First-principles data

KRhPb4 in No. 125 by PBE -> ΔEf -0.14 eV/atom
Cs2W2O7 in No. 15 by r²SCAN -> ΔEf -2.33 eV/atom
Hf2Ni in I4/mcm by r²SCAN+rVV10 -> ΔEf -0.33 eV/atom
NpSn2Ge in No. 123 by r²SCAN -> ΔEf -0.32 eV/atom
LaIrIn in No. 189 by r²SCAN -> ΔEf -0.77 eV/atom
BaAu in No. 194 by PBE -> ΔEf -0.70 eV/atom
PbBi2O6 in No. 162 by r²SCAN -> ΔEf -0.99 eV/atom
ZrRuSi in No. 62 by PBEsol -> ΔEf -0.96 eV/atom
ThRu2GeP in No. 107 by r²SCAN -> ΔEf -0.95 eV/atom
BaIrB2 in No. 38 by r²SCAN -> ΔEf -0.25 eV/atom
CmZnAsO in P4/nmm by r²SCAN -> ΔEf -1.92 eV/atom
MnIBr in No. 17 by r²SCAN+rVV10 -> ΔEf -0.95 eV/atom